Calculated properties

1. LaRuGeF (space group P4/nmm), partner: Cu(001), face: (0 0 1): r²SCAN r²SCAN adhesion energy per unit area on copper (001) 1.40 J/m²